Computed values

Calculations on hydrogen in rhodium with 8 ppm of iridium at +1.2 GPa and 135°C with PBE with harmonic solubility and trapping (remark: positive pressure is hydrostatic tension) yield a log10(K$_S$,app [mol/(m³ Pa^½)]) of -2.82.